Calculated properties

PBEsol (partly with r²SCAN force constants) + T-matrix and Boltzmann transport run on cubic diamond (C), substitutional molybdenum (MoC), charge state +2, off-center Mo, free-carrier scattering neglected, defect concentration 1×10²⁰ cm⁻³ (remark: the same calculation in r2SCAN missed its lab check on dopants that give free carriers; from a small supercell, whose images affect the defect strongly) finished: reduction of the lattice thermal conductivity at 300 K = 83 %, added thermal resistivity at 300 K = 2.1 m K/kW
PBEsol (partly with r²SCAN force constants) + T-matrix and Boltzmann transport run on monoclinic HfO2 (P21/c), Er on Hf's site, charge -1, no free-carrier scattering, 1e20 defects/cm³, averaged over directions (remark: the same calculation in r2SCAN missed its lab check on dopants that give free carriers; the defect's scattering is probably a little low; the host's anharmonic force constants fit less well than usual) finished: reduction of the lattice thermal conductivity at 300 K = 3.1 %, added thermal resistivity at 300 K = 2.4 m K/kW
PBEsol (partly with r²SCAN force constants) + T-matrix and Boltzmann transport run on zinc-blende GaSb, copper incorporated on the gallium sublattice (CuGa), q = -2, n_def = 1 × 10²⁰ cm⁻³, no scattering by free carriers (remark: the same calculation in r2SCAN missed its lab check on dopants that give free carriers; the defect's scattering is probably a little low; the host's gap nearly or wholly closes in this functional) finished: reduction of the lattice thermal conductivity at 300 K = 19 %, added thermal resistivity at 300 K = 7.7 m K/kW
r²SCAN + T-matrix and Boltzmann transport run on 4H-SiC (P63mc), Cr on C's site, 4H polytype, quasi-cubic (k) C site, neutral, 2 unpaired electrons, Cr relaxed off the site, like an interstitial beside a vacancy, 1e20 defects/cm³, averaged over directions (remark: this method missed its lab check; leaves out scattering by the defect's spin or reorientation) finished: reduction of the lattice thermal conductivity at 300 K = 62 %, added thermal resistivity at 300 K = 3.9 m K/kW
r²SCAN + T-matrix and Boltzmann transport run on zinc-blende ZnSe (F-43m, cubic), antimony incorporated on the zinc sublattice (SbZn), q = +1, n_def = 1 × 10²⁰ cm⁻³, no scattering by free carriers (remark: this method missed its lab check on dopants that give free carriers; the defect's scattering is probably a little low) finished: reduction of the lattice thermal conductivity at 300 K = 48 %, added thermal resistivity at 300 K = 50 m K/kW
PBEsol (partly with r²SCAN force constants) + T-matrix and Boltzmann transport run on α-Ga2O3 (R-3c), Cr on Ga's site, neutral, 3 unpaired electrons, 1e20 defects/cm³, averaged over directions (remark: the same calculation in r2SCAN missed its lab check; leaves out scattering by the defect's spin or reorientation) finished: reduction of the lattice thermal conductivity at 300 K = 2.1 %, added thermal resistivity at 300 K = 1.4 m K/kW